Computed values

At the HSE06 level, monoclinic La2NiO6Ru (space group P21/c) shows a magnetic moment per atom of 0.40 Bohr magnetons per atom.
At the r2SCAN level, CsTi3Bi5 (space group P6/mmm) shows a magnetic moment per atom of 0.00 Bohr magnetons per atom.
According to vdW-DF3-opt2, rhombohedral magnesium selenite (space group R-3) has a magnetic moment per atom of 0.00 Bohr magnetons per atom.
At the PBE level, orthorhombic CaHf2O5 (space group Cmcm) shows a magnetic moment per atom of 0.00 Bohr magnetons per atom.